{"formula": "Ge2 K1 Lu2 Zn4", "sg": "P3̄m1", "xc": "r2SCAN meta-GGA", "average volume per atom [Å³ per atom]": 21}
{"formula": "Ca2 I1 Pt1 Si1", "sg": "R3m", "case": "wavelength: 633, thickness: 10", "xc": "r2SCAN, from the optical spectrum", "plasma frequency ωp of the free electrons [eV]": 3.50}
{"formula": "Nb1 Ta2", "sg": "I4/mmm", "xc": "PBEsol with the coupling to phonons", "γ [mJ/(mol K²)]": 17.84}
{"formula": "La4 Lu1", "sg": "R3̄m", "xc": "r2SCAN+rVV10", "formation energy [eV/atom]": 0.0}
{"formula": "As8 Cd7 Li11 Sn2", "sg": "P4̄m2", "xc": "r2SCAN+rVV10", "magnetic moment per atom [μB per atom]": 0.0}
{"formula": "Ba1 Pt1 S6", "sg": "R3̄", "xc": "HSE06 hybrid DFT", "theoretical Eg^dir [eV]": 1.57}
{"formula": "Cs1 S2 Te1 Tl1", "sg": "Cc", "xc": "r2SCAN+rVV10", "average volume per atom [Å³ per atom]": 32}
{"formula": "ordered CsBr₀.₅Cl₂.₅", "sg": "P2/m", "xc": "DD-r2SCANH with spin-orbit coupling", "theoretical VBM–CBM gap [eV]": 4.8}